DFT results

Compound	Symmetry	Method	Average volume per atom [Å^3/atom]
InNiO3	R3c	PET-OMat-S (machine-learned potential)	11.2
Mg2Pb3GeSn2Se8	C2/m	PET-OMat-S (machine-learned potential)	26.5
Ti4MoNi	P4/mmm	SevenNet-0 (machine-learned potential)	15.4
Sc2C3N6	C2/m	BLYP	11.6
Zr2N2Te	Cmcm	r2SCAN	16.8
V3Se	Pm-3n	PBEsol	12.7
SrCa3Pt2Cu2Al8	Cm	HSE06	20.2
Ca4SnGeTe6	C2/m	vdW-DF2	34.7